First-principles data

| Compound | Space group | System | Theory | Largest spin moment on one atom [μB] |
|---|---|---|---|---|
| monoclinic Ga₃AlO₆ | Cm | Pb_Ga (site 2 of 3), on 1 of 9 sublattice sites | GGA-PBE | 0.174 |